Within r2SCAN+rVV10, the removal of one surface atom as SiH(g) on hydrogen-terminated (100) surface of Si0.5Ge0.5 in the 2×1 reconstruction, each dimer atom singly capped, following adsorption of 3.3 oxygen atoms per square nanometer (1.23 nm² supercell) (remark: not checked against measurements; a rebuilt layer, which a real surface needn't reach; an upper bound; one random arrangement of the alloy) is found to have an energy required for removal at the least strongly held site found, any ligands being taken from the surface of 6.61 eV.
Within r²SCAN, a substitutional Ga impurity at the In site (Ga_In) in bixbyite diindium trioxide (space group Ia-3) (charge state 0, at the In site with 6 O neighbors at 2.18 Å) is found to have an average Bader charge of 5 O atoms 2.0 Å from the defect center of -1.29 e, a q_Bader(O) for one atom 2.1 Å from the defect center of -1.29 e, an average Bader charge of 6 In atoms 3.3 Å from the defect center of 1.93 e, an average Bader charge of 3 In atoms 3.8 Å from the defect center of 1.93 e, an average Bader charge of 5 O atoms 4.1 Å from the defect center of -1.29 e and a q_Bader(In) for one atom 5.1 Å from the defect center of 1.94 e.
C-doped InP (F-43m, 6.25% of In sites substituted, 1.2×10²¹ cm⁻³) (periodic array of neutral dopants, at the undoped r2SCAN+rVV10 lattice, site symmetry 3m, no spin-orbit coupling) was studied in HSE06 on r2SCAN geometries (remark: not checked against measurements; another form is close in energy, and other methods may prefer it), where its calculated gap between occupied and unoccupied bands of the doped supercell at the sampled k-points equals 0.448 eV.
Within scalar-relativistic CCSD(T), a pair of neutral C and Cl atoms in vacuum (head-on impact, CM-frame energies, lowest electronic state obtained) (remark: not checked against measurements) is found to have a minimum interatomic separation R_min in a collision at 1000 eV of 0.308 Å and a minimum interatomic separation R_min in a collision at 3000 eV of 0.1786 Å.
Cp-covered Co(0001) (supercell area of 1.33 nm²) was studied in rev-vdW-DF2 (remark: not checked against measurements), where its E_f per adsorbate at 0.8 nm⁻² (average, referenced to CH4(g) and H2(g)) equals 4.25 eV, its E_f per adsorbate at 1.5 nm⁻² (average, referenced to CH4(g) and H2(g)) equals 4.32 eV, its E_f per adsorbate at 2.3 nm⁻² (average, referenced to CH4(g) and H2(g)) equals 4.37 eV and its E_f per adsorbate at 3.0 nm⁻² (average, referenced to CH4(g) and H2(g)) equals 4.46 eV.
a pair of neutral F and Zn atoms in vacuum (most stable electronic state found, E = 0 for the dissociated atoms) was studied in scalar-relativistic LDA (remark: not checked against measurements), where its pair interaction energy at an interatomic distance of 0.45 Å equals 714.9 eV, its pair interaction energy at an interatomic distance of 0.5 Å equals 514.5 eV, its pair interaction energy at an interatomic distance of 0.6 Å equals 284.0 eV, its pair interaction energy at an interatomic distance of 0.7 Å equals 167.0 eV, its pair interaction energy at an interatomic distance of 0.8 Å equals 100.8 eV and its pair interaction energy at an interatomic distance of 0.9 Å equals 59.25 eV.
Within scalar-relativistic LDA, an isolated pair of neutral Be and Cr atoms (lowest electronic state found, relative to the separate atoms) (remark: not checked against measurements) is found to have a pair interaction energy at an interatomic distance of 0.7 Å of 81.38 eV, a pair interaction energy at an interatomic distance of 0.8 Å of 46.92 eV, a pair interaction energy at an interatomic distance of 0.9 Å of 27.39 eV, a pair interaction energy at an interatomic distance of 1 Å of 16.64 eV, a pair interaction energy at an interatomic distance of 1.1 Å of 10.84 eV and a pair interaction energy at an interatomic distance of 1.2 Å of 7.564 eV.
Within r2SCAN on r2SCAN+rVV10 geometries, reacted InMe3 (split into C2H6In (on F) and CH3 (on Al)) on amorphous Al2O3 bearing 7.2 fluorine atoms per square nanometer (surface coverage 0.90 nm⁻²) (remark: one small patch, and a learned potential made the glass; the surface is metastable, as it has a lower form; other products may be lower) is found to have an adsorbate-induced VL shift vs. the surface before adsorption of -1.65 eV.
the gas-phase reaction Si(OEt)4 → Si(OH)(OEt)3 + C2H4 was studied in PBE0-D3(BJ), where its magnitude of the imaginary frequency at the transition state equals 1758 1/cm, its internuclear distance of the partially broken C-H bond in the activated complex equals 1.312 Å, its internuclear distance of the partially broken O-C bond in the activated complex equals 2.017 Å and its interatomic distance between oxygen and hydrogen in the transition state, for the bond that forms equals 1.370 Å.
Within r2SCAN with semicore states, an In atom (bonded to 6 O at 2.06 to 2.26 Å) in low-density non-crystalline InGaZnO4 (mass density 5.53 g/cm³) (no defects, quench #3) (remark: such values missed their lab check, which had only other elements; a learned potential made the glass) is found to have a ¹¹⁵In C_Q of 181 MHz.
polar Pca2₁ orthorhombic ZrO2 ((111) film at -2% in-plane biaxial strain, single-domain switching via the tetragonal structure) was studied in HSE06 on r2SCAN+rVV10 geometries (remark: not checked against measurements), where its energy barrier to polarisation reversal, ΔEb equals 29.2 meV per formula unit.
Within RPBE on rescaled PBEsol geometries, the tin impurity atom on the (110) facet of molybdenum (Mo) (space group Im-3m) ((5 4 -1) vicinal without reconstruction, 11.5 Å wide terraces separated by steps running along [1-11], Sn–Sn spacing 8.1 Å parallel to the steps, with respect to Sn replacing an outermost-layer Mo atom midway between steps) (remark: not checked against measurements) is found to have a site energy of the solute embedded in the step edge in place of one molybdenum atom of -0.21 eV, a relative energy of the solute on a first-layer Mo lattice site at the base of the step of 1.28 eV, an E_site (solute adatom attached to the step, μ_Mo = E_bulk per atom) of -0.07 eV and a relative energy of the adatom-on-terrace configuration (additional Mo atom taken at the bulk energy per atom) of 0.62 eV.
Within optB88-vdW//r2SCAN+rVV10, the reaction O-H* + HfCl4 → O-HfCl3* + HCl at a full inhibitor layer of acetylacetone (enol) (bound by Hacac + OH* → C5H7O2* + H2O; 3.3 per nm²) on a-HfO2 with a surface OH coverage of 6.7 per nm² (surface cell area 1.19 nm²) (remark: not checked against measurements; one patch of a glass that a learned potential made) is found to have a reaction energy before product desorption, relative to the separated reactants of -0.49 eV and a net reaction energy with reactants and products at infinite separation of 0.02 eV.
Within r²SCAN, slip by 1/2[1-10] on (111) in TiAl (space group P4/mmm) (under 2% compressive biaxial strain in the plane) is found to have a slip vector magnitude of 2.756 Å.
Ta6Zn7 (space group R-3m) (crystal structure from r2SCAN) was studied in r2SCAN+SOC, where its ballistic conductance per unit area across the (0001) plane equals 0.273 ×10¹⁵ S/m², its ballistic conductance per unit area across the (10-10) plane equals 0.195 ×10¹⁵ S/m², its ballistic conductance per unit area across the (11-20) plane equals 0.194 ×10¹⁵ S/m² and its ballistic conductance per unit area across the (10-11) plane equals 0.199 ×10¹⁵ S/m².
Within HSE06, AlN (wurtzite), Sc content 16.7% of cation sites (zero pressure, one Al40Sc8N48 SQS, single-domain state) is found to have an elastic tensor component C11 of 354 GPa, an elastic tensor component C12 of 147 GPa, an elastic tensor component C13 of 126 GPa, an elastic tensor component C33 of 283 GPa and an elastic tensor component C44 of 112 GPa.
The reaction Ge2H6(g) → GeH3* + GeH3* (dissociative adsorption; GeH3 goes to the Si atom and GeH3 to the P atom) at the two atoms of one dimer (bare Si and bare P) on hydrogen-passivated (2×1) reconstruction of the silicon (001) surface, outside the reaction site (2.36 nm² supercell) was studied in transition-state theory on HSE06-D3(BJ)//r2SCAN+rVV10 with a ωB97M-V cluster correction (remark: r2SCAN+rVV10 missed its lab check on barriers), where its common logarithm of the rate constant in s⁻¹ for the adsorbed reactant to cross the barrier at 800 °C equals 9.1 and its common logarithm of the rate constant in s⁻¹ for the adsorbed reactant to cross the barrier at 1000 °C equals 9.7.
Within RPBE, O at an interstitial site (O_i) in rock salt zirconium(III) nitride (minimum-energy geometry along the jump path) (remark: not checked against measurements) is found to have a defect relaxation volume of 11.8 Å³.
Within DD-r2SCAN, Au on Si's site next to C on Si's site in diamond cubic Si (space group Fd-3m) (net spin 1 μB at charge 0 and 2 μB at charge -1) (remark: the spin is unsure) is found to have a ΔQ in the one-dimensional configuration coordinate diagram (0/-1) of 1.43 amu^½ Å and a max. atomic displacement, 0/-1 of 0.09 Å.
Mg_Ir at the (111) intrinsic stacking fault in iridium (Ir) (space group Fm-3m) was studied in RPBE on r2SCAN geometries (remark: not checked against measurements), where its ΔE_seg (site adjacent to the fault plane, nearest position, negative = segregation favored) equals -0.327 eV.
Within r2SCAN with semicore states, an O atom (bonded to 2 In and 2 Zn at 1.98 to 2.46 Å) in amorphous indium gallium zinc oxide with an atomic ratio of In:Ga:Zn = 3:1:1 (no defects, quench #1) (remark: such values missed their lab check; a learned potential made the glass) is found to have a ¹⁷O C_Q of -3.10 MHz.
A full inhibitor layer of (tert-butyl)(dimethylamino)dimethylsilane (bound by SiMe2(tBu)(NMe2) + H* → SiC6H15* + C2H7N) on a-SiO2 with a surface OH coverage of 4.1 per nm² (1.45 nm² supercell, coverage of 2.1 molecules/nm²) was studied in ωB97M-V//r2SCAN+rVV10 (remark: r2SCAN+rVV10 missed its lab check on layers' densities and losses; one patch of a glass that a learned potential made; the slab has a lower form), where its mean reaction energy, ΔE_rxn, per molecule equals -1.05 eV and its reaction energy for re-adsorption of the most weakly bound molecule equals -0.86 eV.
Within ωB97M-V/SMD//B3LYP-D4, aqueous-phase rupture of the W–O linkage in WO2(OH)-OWO2OH, a cluster mimicking WO3, by HF2⁻ in the presence of NH4⁺ (3 additional explicit water molecules, 1 M pre-associated etchant, alternative to the lowest pathway found, incoming group binds to the metal first) (remark: this method missed its lab check; the metal has fewer neighbors than in many solids, so may react far more easily than its film; the metal may hold too few waters; ωB97M-V's barriers on metals are below measured ones; forms with a further bridge, which can be much lower, were left out) is found to have a largest free energy barrier at 25 °C measured from the reactants or any preceding minimum of 51.2 kJ/mol.
Within r²SCAN, an O atom (bonded to 2 In and 1 Ga; 2.91 Å from the defect) at interstitial H (charge -1; as H on metal; nearest metals Zn at 1.8 Å, In at 1.9 Å, In at 2.8 Å, Zn at 3.1 Å and Ga at 3.3 Å) in amorphous indium gallium zinc oxide with an atomic ratio of In:Ga:Zn = 3:1:2 (remark: not checked against measurements; a learned potential made the glass; usually not the lowest form at this charge; without the cell's charged background, about 0.2 eV higher per unit of positive charge; with the core hole its sign may differ) is found to have an initial-state ΔBE(O 1s) vs. the O mean in the defect-free film of -0.27 eV and an initial-state ΔBE(O 1s) vs. the same atom without the defect of 0.00 eV.
Within ωB97M-V/SMD//B3LYP-D4 with no outer waters, aqueous [NbOF4(OH)]²⁻ (octahedral, singlet) is found to have a Nb IAO atomic charge of 1.93 e, an IAO atomic charge averaged over the F ligands of -0.65 e, a net IAO charge on coordinated hydroxide of -0.50 e, an IAO-derived charge on the oxo (=O) ligand of -0.81 e and a charge of the most positive hydrogen atom in the intrinsic atomic orbital basis of 0.388 e.
Within rev-vdW-DF2, Al(CH3CH(CH2)CH3)(Me-amd)* → Al(Me-amd)* + CH3CH(CH2)CH3* on the Al/Ir-terminated IrAl(110) surface (Me-amd: N,N'-dimethylacetamidinate) (remark: this method missed its lab check) is found to have an ETS − EIS, with the adsorbed reactant as initial state of 0.95 eV.
Ta((CH3)3CN)(CH3NCH2)(N(CH3)2)2 adsorbed on N-terminated ε-TaN(10-11) was studied in rev-vdW-DF2, where its max. C-C bond length (adsorbate) equals 1.55 Å.
Ti(N(CH3)2)2Cp(NH) adsorbed on N/Ti-terminated TiN(100) was studied in rev-vdW-DF2 (remark: some starts fell apart, so it may be short-lived), where its shortest Ti–N bond length between adsorbate and surface equals 1.98 Å, its shortest bond from adsorbate Ti to surface Ti equals 2.87 Å, its shortest N–Ti bond length between adsorbate and surface equals 2.01 Å, its longest Ti–N bond in the adsorbed species equals 2.28 Å, its C–N bond length in the adsorbate equals 1.47 Å and its longest Ti–C bond in the adsorbed species equals 2.67 Å.
Within HSE06 on r2SCAN+rVV10 geometries, a N vacancy at the 180° domain wall on (21-30) in wurtzite AlN (IDB* domain wall, kink-to-kink distance 2½ cells, step carried by the kinks already present, charge state q = +1, planar defect density of 1 per 123 Å² of wall) (remark: not checked against measurements) is found to have a barrier to domain-wall motion in the defect-free reference, same wall area of 1.497 eV.
The F–F complex (F_O–F_O) in cubic yttrium sesquioxide (space group Ia-3) (most favourable atomic arrangement for each defect charge) was studied in DD-r2SCAN (remark: the supercell may bias an open shell's anisotropy; not checked against measurements), where its lowest principal value of the force dipole tensor at defect charge q = -1, Fermi level at the top of the valence band (positive when it dilates the crystal) equals 8.0 eV, its intermediate principal double-force moment of the defect (elastic dipole, positive = expansive), charge -1, Fermi level at the top of the valence band equals 9.9 eV and its largest elastic dipole eigenvalue at charge -1, Fermi energy at the valence-band maximum (positive if the lattice expands) equals 11.1 eV.
the gas-phase reaction CuMe → Cu + Me was studied in r2SCAN-D4//PBE0-D3(BJ), where its BDE_298 equals 242.7 kJ/mol.
AlH2(N(CH3)2) on the Al/Ni-terminated NiAl(110) surface was studied in RPBE//rev-vdW-DF2 (remark: the same calculation in rev-vdW-DF2 missed its lab check), where its adsorption energy, with more negative values meaning stronger binding equals -1.38 eV and its formation energy (reference phases: Al(s), CH4(g), NH3(g), H2(g)) equals 1.39 eV.